Relaxed structures from a DFT study of a Si vacancy near the interface of SiO2 on Si(111)

They can include metastable forms and reference structures, such as a clean host or a free molecule. Learned potentials proposed many of the starting structures, and made any amorphous part.

A periodic cell (H6O85Si181, charge -1, net moment 1 μB), relaxed in r2SCAN:
272
Lattice="11.5491 0 0 0 13.3358 0 -0.2515 0.7446 30.4363" pbc="T T T"
Si 7.596 0.212 0.642
Si 9.542 3.64 0.579
Si 9.585 10.292 0.625
Si 5.593 10.367 0.637
Si 11.443 0.313 0.664
Si 1.951 3.485 0.748
Si 0.022 6.925 0.736
Si 3.755 6.95 0.739
Si 1.849 10.303 0.698
Si 3.774 0.42 0.776
Si 5.672 3.623 0.816
Si 7.606 6.873 0.83
Si 7.583 9.197 1.305
Si 7.64 2.477 1.39
Si 11.46 2.527 1.446
Si 1.845 12.547 1.425
Si 1.892 5.748 1.493
Si 9.601 5.831 1.483
Si 3.752 9.181 1.492
Si 11.484 9.169 1.465
Si 5.66 12.541 1.499
Si 9.543 12.498 1.45
Si 5.658 5.838 1.588
Si 3.816 2.528 1.755
Si 7.617 9.187 3.724
Si 7.648 2.491 3.784
Si 11.477 2.515 3.822
Si 9.588 5.83 3.84
Si 3.779 9.182 3.841
Si 11.48 9.174 3.82
Si 1.85 12.526 3.804
Si 9.554 12.504 3.812
Si 1.878 5.8 3.856
Si 5.69 5.843 3.919
Si 5.691 12.52 3.854
Si 3.797 2.514 4.045
Si 9.559 1.389 4.61
Si 7.647 4.716 4.606
Si 11.493 4.719 4.65
Si 1.855 8.049 4.597
Si 5.712 8.088 4.619
Si 9.538 8.075 4.581
Si 3.761 11.407 4.629
Si 7.625 11.387 4.593
Si 11.48 11.401 4.605
Si 1.83 1.388 4.667
Si 5.747 1.388 4.677
Si 3.783 4.745 4.74
Si 1.845 1.387 7.027
Si 5.741 1.387 7.023
Si 9.566 1.39 6.975
Si -0.049 4.726 6.999
Si 7.654 4.727 6.97
Si 1.867 8.062 6.953
Si 5.712 8.082 6.979
Si 9.559 8.075 6.957
Si 3.777 11.406 6.992
Si 7.64 11.389 6.963
Si 11.484 11.403 6.969
Si 3.793 4.737 7.07
Si -0.053 6.962 7.747
Si 7.634 6.963 7.746
Si 3.791 0.289 7.797
Si 7.656 0.265 7.785
Si 11.469 0.273 7.804
Si 1.859 3.614 7.814
Si 5.74 3.616 7.788
Si 9.57 3.612 7.765
Si 3.781 6.971 7.79
Si 1.849 10.28 7.758
Si 5.709 10.299 7.773
Si 9.565 10.292 7.772
Si 7.655 0.272 10.141
Si 5.755 3.618 10.137
Si 9.585 3.62 10.117
Si -0.028 6.961 10.105
Si 3.778 6.955 10.145
Si 7.636 6.972 10.102
Si 1.85 10.28 10.117
Si 5.715 10.297 10.133
Si 9.575 10.301 10.145
Si -0.075 0.275 10.168
Si 3.799 0.294 10.165
Si 1.873 3.614 10.166
Si 9.579 5.87 10.827
Si -0.06 2.504 10.941
Si 3.821 2.534 10.932
Si 7.682 2.493 10.923
Si 5.715 5.847 10.892
Si -0.066 9.163 10.942
Si 3.777 9.184 10.901
Si 7.647 9.194 10.913
Si 1.862 12.495 10.916
Si 5.726 12.509 10.948
Si 1.863 5.827 10.976
Si 9.55 12.512 10.996
Si 5.69 5.839 13.239
Si 9.586 5.868 13.152
Si 3.774 9.183 13.246
Si -0.034 2.497 13.297
Si 7.717 2.51 13.279
Si 3.849 2.572 13.283
Si -0.076 9.151 13.317
Si 7.657 9.2 13.276
Si 1.867 12.499 13.271
Si 5.733 12.514 13.315
Si 1.877 5.806 13.366
Si 9.533 12.534 13.381
Si 7.67 4.773 13.908
Si 1.937 1.407 13.987
Si 5.768 1.431 14.031
Si 5.714 8.073 13.95
Si 11.426 4.716 14.072
Si 1.876 8.044 14.078
Si 9.526 8.036 14.109
Si -0.083 11.389 14.059
Si 3.792 11.389 14.06
Si 9.626 1.431 14.211
Si 3.831 4.758 14.227
Si 7.617 11.382 14.198
Si 8.095 4.796 16.183
Si 2.03 1.39 16.283
Si 10.646 4.897 16.294
Si 5.702 8.059 16.265
Si 5.854 1.463 16.364
Si 1.903 7.94 16.432
Si -0.096 11.282 16.402
Si 3.776 11.378 16.412
Si 9.455 8.052 16.508
Si 9.782 1.334 16.624
Si 3.962 4.635 16.614
Si 7.572 11.369 16.619
Si 6.106 3.713 17.073
Si 7.489 6.836 17.134
Si 1.824 10.2 17.105
Si 0.215 13.474 17.1
Si 3.929 13.639 17.094
Si -0.136 6.955 17.171
Si 7.705 13.66 17.189
Si 3.912 6.954 17.284
Si 5.59 10.161 17.286
Si 9.511 10.223 17.284
Si 10.678 3.215 17.855
O 0.569 2.81 18.579
H 3.956 13.604 18.576
O 6.325 3.894 18.713
O 6.978 6.499 18.7
O 1.652 10.299 18.738
O 7.447 0.499 18.813
O 0.495 13.53 18.761
O 4.154 7.4 18.897
O 5.266 9.822 18.901
O 9.569 9.962 18.933
O 9.785 3.796 19.105
Si 0.94 1.55 19.534
Si 0.18 6.803 19.49
Si 6.639 5.192 19.627
H 1.27 5.842 19.78
Si 4.541 8.684 19.836
O 2.475 1.467 20.047
O 0.615 8.261 20.116
O 7.959 11.625 20.124
O 10.335 6.221 20.156
Si 1.619 9.542 20.153
Si 7.982 13.233 20.189
Si 8.887 10.322 20.347
Si 9.562 4.8 20.356
O 7.969 4.964 20.521
O 3.149 9.165 20.518
O 9.473 13.756 20.481
O 5.345 5.344 20.622
O 0.105 1.728 20.902
O 7.965 9.156 20.977
O 5.514 8.431 21.14
O 1.101 10.618 21.245
O 10.025 10.588 21.443
O 7.084 13.749 21.392
O 4.672 1.406 21.458
Si 3.076 1.606 21.541
Si 10.555 0.793 21.606
O 10.093 4.16 21.727
Si 6.719 9.102 22.009
O 2.7 3.083 22.099
Si -0.17 11.174 22.056
O 11.263 12.778 22.103
Si 5.181 5.475 22.227
Si 5.887 0.828 22.342
O 1.372 6.748 22.589
O 6.357 10.586 22.558
O 2.501 13.857 22.632
O 6.617 6.06 22.661
O 3.92 6.387 22.729
O 9.965 1.727 22.802
H 0.562 7.117 22.946
Si 10.428 3.281 23.019
O 5.107 4.066 23.025
O 5.417 12.885 23.188
O 0.434 3.334 23.341
O 6.453 1.898 23.4
O 7.126 8.366 23.422
Si 2.011 3.383 23.539
Si 2.55 6.31 23.614
O -0.045 10.68 23.575
Si 6.008 11.53 23.814
Si 7.016 6.856 23.986
Si 5.944 3.233 24.12
O 2.44 4.793 24.143
Si 2.261 0.669 24.243
O 9.753 3.941 24.317
O 2.444 2.233 24.59
O 8.401 6.269 24.623
O 0.753 13.589 24.606
O 7.223 3.979 24.737
O 4.824 10.937 24.739
O 7.282 11.816 24.799
O 2.287 10.764 24.908
H 9.87 13.061 24.878
O 5.786 6.601 25.037
O 2.375 7.153 25.003
Si 0.697 10.515 24.98
Si 8.603 4.716 25.104
O 3.31 13.146 25.122
O 4.986 2.901 25.375
O 0.529 8.973 25.372
Si 3.54 11.585 25.48
Si 11.138 13.06 25.601
O 0.049 11.554 26.038
Si 1.465 7.896 26.115
Si 7.523 11.986 26.397
Si 5.744 6.286 26.628
O 8.955 4.657 26.683
O 8.92 11.275 26.833
O 7.527 13.544 26.827
Si 5.104 3.288 26.935
O 10.998 13.992 26.905
O 5.849 4.728 27.036
O 0.35 7.08 26.994
O 7.036 7.089 27.13
O 3.757 11.459 27.087
O 2.462 8.573 27.201
O 6.354 11.256 27.212
O 4.372 6.803 27.273
O 3.659 3.384 27.626
O 5.929 2.141 27.704
O 10.916 3.185 27.758
O 10.623 9.368 27.777
O 1.577 1.839 27.888
O 8.504 2.377 27.883
Si 9.394 3.712 27.92
Si 7.297 1.336 27.963
Si -0.022 1.701 28.003
Si 3.764 8.085 28.026
O 4.875 9.25 28.018
Si 4.997 10.858 27.952
O 9.46 7.056 28.097
Si 10.904 7.781 28.077
Si 9.308 10.286 28.057
Si 7.965 7.644 28.292
O 8.069 9.257 28.274
Si 2.691 2.681 28.698
O 9.233 4.446 29.355
O 9.482 11.152 29.41
O 7.263 14.031 29.443
O 11.105 1.122 29.454
O 0.009 7.63 29.539
O 3.393 7.68 29.531
O 5.041 11.403 29.466
O 3.505 1.607 29.611
O 1.974 3.848 29.585
H 1.613 11.012 29.641
O 7.258 7.217 29.665
H 5.256 4.39 29.771

A periodic cell (H6O85Si181), relaxed in HSE06:
272
Lattice="11.5491 0 0 0 13.3358 0 -0.2515 0.7446 30.4363" pbc="T T T"
Si 9.546 3.634 0.589
Si 9.584 10.287 0.645
Si 7.592 0.218 0.663
Si 11.447 0.311 0.685
Si 0.019 6.925 0.743
Si 3.755 6.95 0.744
Si 1.847 10.306 0.724
Si 5.588 10.363 0.652
Si 3.773 0.422 0.799
Si 1.956 3.485 0.766
Si 5.677 3.622 0.844
Si 7.609 6.875 0.848
Si 7.58 9.198 1.325
Si 7.645 2.479 1.413
Si 1.846 12.547 1.448
Si 11.464 2.526 1.46
Si 1.892 5.75 1.497
Si 9.603 5.826 1.494
Si 3.749 9.178 1.506
Si 11.484 9.167 1.482
Si 5.659 12.539 1.511
Si 9.542 12.498 1.458
Si 5.659 5.84 1.598
Si 3.819 2.529 1.773
Si 7.615 9.187 3.737
Si 7.65 2.492 3.798
Si 11.477 2.515 3.832
Si 9.588 5.828 3.848
Si 11.478 9.173 3.832
Si 1.849 12.527 3.82
Si 9.552 12.504 3.818
Si 1.877 5.802 3.859
Si 5.689 5.846 3.927
Si 3.778 9.181 3.851
Si 5.689 12.518 3.863
Si 3.796 2.514 4.061
Si 9.56 1.388 4.616
Si 7.646 4.718 4.61
Si 1.854 8.048 4.602
Si 5.71 8.089 4.626
Si 9.536 8.074 4.585
Si 3.76 11.406 4.636
Si 7.625 11.388 4.598
Si 11.478 11.401 4.61
Si 1.829 1.389 4.675
Si 5.747 1.386 4.681
Si 3.781 4.747 4.743
Si 11.494 4.719 4.653
Si 1.843 1.387 7.03
Si 5.74 1.385 7.023
Si 9.565 1.39 6.977
Si -0.05 4.726 6.999
Si 7.652 4.728 6.969
Si 1.865 8.062 6.955
Si 5.71 8.083 6.982
Si 9.557 8.075 6.957
Si 3.776 11.405 6.994
Si 7.639 11.389 6.965
Si 11.481 11.403 6.97
Si 3.791 4.739 7.07
Si -0.056 6.962 7.741
Si 7.633 6.963 7.74
Si 3.789 0.289 7.792
Si 7.655 0.265 7.781
Si 11.467 0.273 7.802
Si 1.858 3.614 7.809
Si 5.738 3.615 7.78
Si 9.569 3.612 7.759
Si 3.779 6.972 7.787
Si 1.846 10.28 7.755
Si 5.708 10.3 7.771
Si 9.563 10.292 7.77
Si 7.654 0.271 10.133
Si 5.756 3.615 10.125
Si 9.582 3.622 10.107
Si -0.032 6.963 10.096
Si 3.776 6.957 10.138
Si 7.637 6.976 10.092
Si 1.846 10.279 10.111
Si 5.714 10.298 10.128
Si 9.573 10.301 10.139
Si -0.079 0.275 10.161
Si 3.797 0.291 10.156
Si 1.87 3.614 10.159
Si 9.578 5.872 10.815
Si -0.064 2.504 10.925
Si 3.82 2.532 10.912
Si 7.681 2.491 10.91
Si 5.717 5.846 10.867
Si -0.07 9.163 10.934
Si 3.775 9.185 10.889
Si 7.646 9.194 10.903
Si 1.859 12.495 10.903
Si 5.725 12.511 10.937
Si 1.858 5.829 10.959
Si 9.547 12.512 10.985
Si 9.585 5.876 13.137
Si 5.707 5.849 13.209
Si 3.77 9.188 13.229
Si -0.048 2.501 13.278
Si 7.721 2.508 13.262
Si 3.855 2.558 13.26
Si 1.855 5.821 13.344
Si -0.083 9.151 13.305
Si 7.655 9.198 13.261
Si 1.861 12.49 13.255
Si 5.734 12.515 13.301
Si 9.528 12.533 13.366
Si 1.928 1.411 13.945
Si 7.675 4.771 13.886
Si 5.708 8.079 13.932
Si 5.775 1.431 14.021
Si -0.091 11.388 14.046
Si 3.793 11.394 14.043
Si 11.417 4.716 14.055
Si 3.825 4.765 14.138
Si 9.522 8.037 14.103
Si 1.874 8.053 14.064
Si 9.623 1.427 14.2
Si 7.614 11.38 14.18
Si 2.02 1.264 16.231
Si 8.125 4.817 16.153
Si 5.709 8.062 16.245
Si 10.654 4.891 16.284
Si 5.861 1.458 16.355
Si 1.875 7.951 16.414
Si -0.114 11.265 16.384
Si 3.775 11.371 16.389
Si 4.19 4.805 16.484
Si 9.448 8.056 16.5
Si 9.769 1.343 16.611
Si 7.568 11.366 16.59
Si 6.207 3.69 17.085
Si 7.488 6.838 17.128
Si 1.819 10.211 17.094
Si 0.173 13.451 17.105
Si 3.948 13.628 17.096
Si 11.399 6.957 17.174
Si 7.707 13.647 17.185
Si 3.892 7.038 17.299
Si 5.59 10.17 17.279
Si 9.493 10.221 17.285
Si 10.693 3.209 17.848
O 0.595 2.767 18.525
H 3.937 13.607 18.575
O 6.341 3.896 18.717
O 6.969 6.491 18.68
O 1.669 10.309 18.72
O 0.486 13.51 18.747
O 7.446 0.476 18.8
O 4.153 7.44 18.899
O 5.274 9.839 18.887
O 9.537 9.974 18.926
O 9.83 3.809 19.099
Si 0.935 1.526 19.524
Si 0.203 6.814 19.491
Si 6.654 5.199 19.635
H 1.305 5.86 19.755
Si 4.553 8.722 19.847
O 2.463 1.433 20.046
O 0.643 8.276 20.089
Si 1.631 9.568 20.144
O 7.95 11.628 20.143
O 10.371 6.222 20.159
Si 7.969 13.234 20.193
Si 9.592 4.807 20.356
Si 8.882 10.328 20.357
O 8 4.983 20.493
O 3.161 9.208 20.512
O 9.457 13.758 20.473
O 5.367 5.343 20.63
O 0.08 1.725 20.867
O 7.971 9.162 20.991
O 5.523 8.46 21.138
O 1.1 10.646 21.216
O 10.037 10.586 21.429
O 7.066 13.776 21.372
O 4.653 1.38 21.459
Si 3.061 1.582 21.546
Si 10.54 0.795 21.596
O 10.098 4.161 21.724
Si 6.731 9.105 22.03
Si -0.166 11.182 22.049
O 2.688 3.064 22.083
O 11.247 12.783 22.093
Si 5.188 5.471 22.24
Si 5.876 0.824 22.345
O 1.385 6.776 22.581
O 6.369 10.577 22.591
O 2.482 13.844 22.636
O 6.621 6.056 22.671
O 3.925 6.382 22.732
O 9.954 1.733 22.783
H 0.582 7.143 22.949
Si 10.424 3.279 23.017
O 5.111 4.063 23.029
O 5.435 12.873 23.185
O 0.429 3.316 23.325
O 6.432 1.895 23.401
O 7.141 8.351 23.423
Si 2.003 3.373 23.523
Si 2.548 6.311 23.61
O -0.018 10.675 23.556
Si 6.013 11.529 23.839
Si 7.025 6.846 23.999
Si 5.942 3.23 24.131
O 2.423 4.789 24.109
Si 2.254 0.666 24.249
O 9.754 3.939 24.311
O 2.442 2.232 24.575
O 8.404 6.254 24.633
O 0.751 13.588 24.62
O 7.23 3.966 24.736
O 4.819 10.945 24.752
O 7.278 11.818 24.827
O 2.286 10.771 24.925
H 9.867 13.094 24.906
O 5.798 6.607 25.048
O 2.358 7.132 25.006
Si 0.701 10.509 24.974
Si 8.607 4.702 25.113
O 3.309 13.149 25.119
O 4.984 2.911 25.385
O 0.536 8.967 25.357
Si 3.537 11.594 25.493
Si 11.141 13.059 25.618
O 0.031 11.541 26.02
Si 1.454 7.886 26.115
Si 7.514 11.984 26.426
Si 5.743 6.293 26.639
O 8.965 4.632 26.686
Si 5.104 3.295 26.945
O 8.91 11.278 26.862
O 7.512 13.538 26.857
O 11.033 13.968 26.937
O 5.842 4.735 27.038
O 0.333 7.085 26.995
O 3.755 11.479 27.099
O 7.029 7.09 27.152
O 2.448 8.553 27.204
O 6.343 11.252 27.23
O 4.37 6.808 27.275
O 3.667 3.385 27.649
O 5.936 2.152 27.706
O 10.92 3.166 27.768
O 10.613 9.366 27.783
O 1.589 1.847 27.911
O 8.51 2.364 27.892
Si 9.402 3.694 27.93
Si 7.293 1.34 27.981
Si -0.005 1.691 28.026
Si 3.753 8.082 28.029
O 4.847 9.258 28.013
Si 4.984 10.861 27.965
O 9.453 7.055 28.103
Si 10.893 7.782 28.084
Si 9.302 10.281 28.075
Si 7.963 7.645 28.307
O 8.066 9.254 28.286
Si 2.699 2.687 28.721
O 9.242 4.423 29.368
O 9.481 11.131 29.435
O 7.251 0.721 29.467
O 11.127 1.122 29.478
O -0.01 7.635 29.548
O 3.4 7.684 29.539
O 5.037 11.387 29.484
O 3.503 1.612 29.639
O 1.986 3.853 29.608
O 7.27 7.225 29.686
H 1.608 11.023 29.669
H 5.266 4.385 29.801

A periodic cell (H6O85Si181, charge -1, net moment 1 μB), relaxed in HSE06:
272
Lattice="11.5491 0 0 0 13.3358 0 -0.2515 0.7446 30.4363" pbc="T T T"
Si 9.547 3.633 0.585
Si 9.584 10.288 0.645
Si 7.593 0.219 0.66
Si 11.448 0.31 0.683
Si 0.021 6.925 0.744
Si 3.758 6.951 0.746
Si 1.848 10.306 0.725
Si 5.589 10.364 0.651
Si 3.774 0.423 0.8
Si 1.957 3.486 0.767
Si 5.678 3.623 0.845
Si 7.611 6.876 0.851
Si 7.581 9.199 1.328
Si 7.646 2.479 1.414
Si 1.847 12.548 1.45
Si 11.465 2.526 1.46
Si 1.893 5.75 1.499
Si 9.604 5.825 1.494
Si 3.751 9.179 1.508
Si 11.484 9.168 1.484
Si 5.66 12.54 1.512
Si 9.543 12.499 1.458
Si 5.66 5.84 1.602
Si 3.82 2.53 1.775
Si 7.617 9.188 3.74
Si 7.651 2.493 3.8
Si 11.478 2.516 3.833
Si 9.589 5.828 3.85
Si 11.479 9.173 3.834
Si 1.851 12.528 3.822
Si 9.553 12.505 3.82
Si 1.879 5.803 3.861
Si 5.69 5.846 3.93
Si 3.779 9.182 3.854
Si 5.691 12.519 3.865
Si 3.797 2.515 4.063
Si 9.561 1.389 4.62
Si 7.647 4.718 4.615
Si 1.855 8.049 4.606
Si 5.712 8.089 4.631
Si 9.538 8.073 4.59
Si 3.762 11.408 4.64
Si 7.626 11.389 4.602
Si 11.479 11.402 4.614
Si 1.83 1.39 4.679
Si 5.749 1.388 4.686
Si 3.783 4.747 4.748
Si 11.495 4.72 4.657
Si 1.844 1.389 7.035
Si 5.741 1.387 7.028
Si 9.566 1.391 6.981
Si -0.048 4.727 7.004
Si 7.653 4.729 6.975
Si 1.867 8.063 6.958
Si 5.711 8.083 6.987
Si 9.559 8.075 6.962
Si 3.777 11.407 6.999
Si 7.64 11.39 6.969
Si 11.483 11.404 6.974
Si 3.792 4.74 7.075
Si -0.053 6.963 7.75
Si 7.634 6.964 7.748
Si 3.791 0.291 7.8
Si 7.656 0.267 7.787
Si 11.469 0.274 7.808
Si 1.86 3.616 7.817
Si 5.739 3.617 7.789
Si 9.57 3.614 7.766
Si 3.78 6.973 7.794
Si 1.847 10.281 7.76
Si 5.71 10.301 7.777
Si 9.564 10.293 7.774
Si 7.655 0.274 10.14
Si 5.755 3.62 10.135
Si 9.583 3.624 10.115
Si -0.028 6.962 10.105
Si 3.777 6.957 10.145
Si 7.635 6.974 10.1
Si 1.848 10.281 10.115
Si 5.715 10.3 10.133
Si 9.575 10.303 10.143
Si -0.076 0.277 10.167
Si 3.797 0.297 10.165
Si 1.873 3.616 10.166
Si 9.579 5.873 10.824
Si -0.061 2.507 10.934
Si 3.821 2.537 10.93
Si 7.681 2.495 10.918
Si 5.715 5.849 10.887
Si -0.068 9.164 10.939
Si 3.776 9.186 10.895
Si 7.648 9.195 10.908
Si 1.861 12.496 10.91
Si 5.725 12.512 10.942
Si 1.863 5.828 10.975
Si 9.549 12.514 10.99
Si 9.584 5.871 13.147
Si 5.688 5.841 13.23
Si 3.772 9.185 13.237
Si -0.038 2.501 13.287
Si 7.715 2.514 13.271
Si 3.851 2.581 13.28
Si -0.079 9.151 13.31
Si 7.657 9.2 13.266
Si 1.864 12.499 13.262
Si 5.731 12.519 13.305
Si 1.879 5.806 13.361
Si 9.531 12.537 13.371
Si 7.668 4.777 13.898
Si 5.713 8.076 13.936
Si 1.935 1.411 13.964
Si 5.768 1.434 14.023
Si -0.087 11.39 14.048
Si 3.791 11.393 14.046
Si 11.425 4.719 14.06
Si 1.875 8.046 14.065
Si 9.525 8.037 14.104
Si 9.623 1.434 14.199
Si 3.835 4.766 14.226
Si 7.614 11.383 14.178
Si 8.101 4.797 16.169
Si 5.702 8.065 16.248
Si 2.021 1.359 16.256
Si 10.641 4.902 16.28
Si 5.855 1.476 16.356
Si 1.906 7.94 16.415
Si -0.106 11.274 16.387
Si 3.773 11.383 16.394
Si 9.449 8.052 16.501
Si 9.779 1.338 16.608
Si 3.955 4.635 16.613
Si 7.565 11.375 16.588
Si 6.107 3.729 17.061
Si 7.484 6.835 17.116
Si 1.822 10.201 17.082
Si 0.201 13.466 17.083
Si 3.934 13.644 17.075
Si -0.137 6.96 17.156
Si 7.703 13.659 17.171
Si 3.919 6.959 17.268
Si 5.589 10.166 17.263
Si 9.494 10.227 17.269
Si 10.686 3.215 17.838
O 0.574 2.792 18.555
H 3.943 13.613 18.556
O 6.321 3.904 18.701
O 6.977 6.499 18.68
O 1.657 10.297 18.712
O 0.491 13.523 18.738
O 7.452 0.471 18.794
O 4.16 7.416 18.877
O 5.275 9.83 18.877
O 9.533 9.987 18.917
O 9.803 3.802 19.088
Si 0.938 1.535 19.516
Si 0.195 6.805 19.473
Si 6.645 5.199 19.614
H 1.29 5.849 19.754
Si 4.551 8.698 19.815
O 2.468 1.446 20.04
O 10.36 6.214 20.148
O 0.634 8.263 20.092
Si 1.63 9.549 20.129
O 7.958 11.635 20.169
Si 7.976 13.241 20.186
Si 9.574 4.802 20.338
Si 8.884 10.327 20.348
O 7.983 4.977 20.492
O 3.16 9.183 20.492
O 9.463 13.767 20.47
O 5.364 5.347 20.626
O 0.103 1.71 20.882
O 7.966 9.162 20.981
O 5.517 8.448 21.123
O 1.109 10.627 21.214
O 10.043 10.559 21.425
O 7.074 13.792 21.368
O 4.655 1.388 21.464
Si 3.062 1.591 21.537
Si 10.55 0.787 21.591
O 10.084 4.152 21.711
Si 6.721 9.097 22.009
Si -0.161 11.164 22.036
O 2.689 3.068 22.087
O 11.241 12.764 22.089
Si 5.19 5.467 22.23
Si 5.882 0.827 22.338
O 1.394 6.768 22.582
O 6.359 10.566 22.586
O 2.484 13.85 22.63
O 6.624 6.04 22.674
O 3.933 6.38 22.741
O 9.969 1.723 22.786
H 0.583 7.133 22.934
Si 10.421 3.278 23.001
O 5.11 4.059 23.024
O 5.443 12.872 23.176
O 0.425 3.339 23.322
O 6.432 1.89 23.409
O 7.138 8.345 23.408
Si 1.998 3.378 23.521
O -0.013 10.666 23.55
Si 2.554 6.308 23.611
Si 6.012 11.524 23.827
Si 7.026 6.846 23.991
Si 5.938 3.23 24.126
O 2.428 4.788 24.119
Si 2.251 0.668 24.238
O 9.743 3.931 24.299
O 2.426 2.233 24.576
O 8.403 6.253 24.632
O 0.751 13.581 24.612
O 7.222 3.966 24.743
O 4.819 10.95 24.749
O 7.277 11.811 24.821
O 2.287 10.77 24.928
H 9.863 13.095 24.904
O 5.802 6.614 25.048
O 2.362 7.132 25.008
Si 0.701 10.507 24.967
Si 8.605 4.699 25.104
O 3.307 13.153 25.114
O 4.977 2.913 25.381
O 0.537 8.966 25.361
Si 3.538 11.599 25.488
Si 11.14 13.057 25.61
O 0.027 11.538 26.013
Si 1.456 7.884 26.114
Si 7.513 11.981 26.418
Si 5.745 6.294 26.636
O 8.97 4.63 26.678
Si 5.102 3.296 26.94
O 8.909 11.277 26.859
O 7.51 13.535 26.852
O 11.039 13.965 26.932
O 5.84 4.736 27.037
O 0.334 7.084 26.996
O 3.757 11.486 27.095
O 7.032 7.085 27.155
O 2.447 8.551 27.207
O 6.345 11.25 27.228
O 4.373 6.811 27.274
O 3.668 3.385 27.649
O 5.937 2.152 27.699
O 10.921 3.162 27.764
O 10.613 9.366 27.782
O 1.59 1.846 27.911
O 8.511 2.362 27.882
Si 9.402 3.692 27.923
Si 7.293 1.339 27.974
Si -0.004 1.688 28.022
Si 3.755 8.083 28.029
O 4.845 9.262 28.009
Si 4.984 10.864 27.962
O 9.455 7.055 28.106
Si 10.896 7.783 28.084
Si 9.301 10.281 28.073
Si 7.964 7.644 28.309
O 8.066 9.253 28.283
Si 2.7 2.687 28.721
O 9.241 4.418 29.362
O 9.48 11.131 29.433
O 7.252 0.724 29.462
O 11.128 1.119 29.475
O -0.006 7.637 29.547
O 3.404 7.684 29.54
O 5.038 11.389 29.481
O 3.504 1.613 29.639
O 1.986 3.854 29.607
O 7.271 7.227 29.687
H 1.61 11.023 29.67
H 5.267 4.386 29.801
